DFT results

PET-OMAD-S (machine-learned potential) run on monoclinic ordered Hf0.5Ti0.5Si2(001) in P2/c, 6.3 Å thick film finished: surface energy γ = 2.3 J/m^2